| compound | symmetry | case | theory | remark | result |
|---|---|---|---|---|---|
| CuAu-ordered GaAlAs2 | P-4m2 | Cr on Ga's site, an ordered alloy | r2SCAN | - | number of unpaired electrons (q = +1) 2; number of unpaired electrons (q = 0) 3; number of unpaired electrons (q = -1) 4; number of unpaired electrons (q = -2) 5; on-site magnetic moment of Cr in the +1 charge state, integrated over the PAW sphere 2.63 μB; on-site magnetic moment of Cr in the 0 charge state, integrated over the PAW sphere 2.99 μB |
| tausonite (strontium titanium trioxide) | - | Cu_{Sr} | r2SCAN | the spin is unsure | number of unpaired electrons (q = +1) 0.0; number of unpaired electrons (q = 0) 1; number of unpaired electrons (q = -1) 0.0; on-site magnetic moment of Cu in the 0 charge state, integrated over the PAW sphere 0.58 μB |
| gallium monophosphide (GaP) | - | Feᵢ | r2SCAN | a lower state may be missing | number of unpaired electrons (q = +2) 4; number of unpaired electrons (q = +1) 3; number of unpaired electrons (q = 0) 2; on-site magnetic moment of Fe in the +2 charge state, integrated over the PAW sphere 3.04 μB; on-site magnetic moment of Fe in the +1 charge state, integrated over the PAW sphere 2.65 μB; on-site magnetic moment of Fe in the 0 charge state, integrated over the PAW sphere 2.12 μB |
| alpha-trisilicon tetranitride | - | Crᵢ | r2SCAN | a lower state may be missing | number of unpaired electrons (q = +3) 3; number of unpaired electrons (q = +2) 4; number of unpaired electrons (q = +1) 5; number of unpaired electrons (q = -1) 5; number of unpaired electrons (q = -3) 3; on-site magnetic moment of Cr in the +3 charge state, integrated over the PAW sphere 2.74 μB |
| ZrSiO4 | I41/amd | In on Zr's site | r2SCAN | - | number of unpaired electrons (q = 0) 1; number of unpaired electrons (q = -1) 0.0 |
| monoclinic InAl₇N₈ | Cm, No. 8 | Siᵢ, an ordered alloy | r2SCAN | the spin is unsure; a lower state may be missing | number of unpaired electrons (q = +2) 0.0; number of unpaired electrons (q = -1) 1; number of unpaired electrons (q = -2) 0.0; on-site magnetic moment of Si in the -1 charge state, integrated over the PAW sphere 0.18 μB |
| monoclinic BiSbTe₃ | P2/m, No. 10 | Ta_{Bi}, an ordered alloy | r2SCAN+rVV10 | the spin is unsure | number of unpaired electrons (q = +2) 0.0; number of unpaired electrons (q = +1) 1; number of unpaired electrons (q = 0) 2; on-site magnetic moment of Ta in the +1 charge state, integrated over the PAW sphere 0.62 μB; on-site magnetic moment of Ta in the 0 charge state, integrated over the PAW sphere 1.02 μB |
| t-zirconium(IV) oxide | - | Mnᵢ | r2SCAN | a lower state may be missing | number of unpaired electrons (q = +7) 2; number of unpaired electrons (q = +6) 3; number of unpaired electrons (q = +4) 3; number of unpaired electrons (q = +3) 2; number of unpaired electrons (q = +1) 4; number of unpaired electrons (q = 0) 3 |
| C-type yttrium sesquioxide | - | Ce_{Y}, on the 8a site with 6 O neighbours at a mean 2.28 Å | r2SCAN | the spin is unsure | number of unpaired electrons (q = +1) 0.0; number of unpaired electrons (q = 0) 1; number of unpaired electrons (q = -1) 2; on-site magnetic moment of Ce in the 0 charge state, integrated over the PAW sphere 0.95 μB; on-site magnetic moment of Ce in the -1 charge state, integrated over the PAW sphere 1.07 μB |
| sellaite (magnesium difluoride) | - | C_{F} | r2SCAN | the spin is unsure; a lower state may be missing | number of unpaired electrons (q = +5) 0.0 |
| indium mononitride (InN) | - | Crᵢ | r2SCAN | a lower state may be missing | number of unpaired electrons (q = +3) 3; on-site magnetic moment of Cr in the +3 charge state, integrated over the PAW sphere 2.44 μB |
| monoclinic GaAl₇N₈ | Cm, No. 8 | Na_{Ga}, an ordered alloy | r2SCAN | - | number of unpaired electrons (q = -1) 1; number of unpaired electrons (q = -2) 0.0 |